{"compound": "Co2FeSi", "space_group": "Fm-3m", "system": "(110) surface", "method": "PET-MAD, on structures that it relaxed and DFT didn't", "remark": "on (110), with the saddle 0.48 eV below the gas", "CO dissociation barrier starting from the gas-phase molecule, with energies and relaxed structures from a machine-learned interatomic potential [eV]": 0.00}
{"compound": "YPtAu2", "space_group": "Pmmn", "system": "(100) surface", "method": "DFT (r2SCAN)", "work function φ [eV]": 4.2}